{"compound": "hydroxylated m-HfO₂(-111) slab with 2.3 singly coordinated and 2.3 bridge-bonded OH groups per nm² of surface", "system": "C atom (bonded to 2 H and 2 F) of intact adsorbed CH2F2, surface concentration Γ = 0.76 nm⁻²", "method": "r2SCAN+rVV10", "bond length C-H [Å]": 1.09, "shortest bond length C-F [Å]": 1.35, "longest bond length C-F [Å]": 1.40, "height above the adsorbate-free surface's top heavy atom [Å]": 1.3}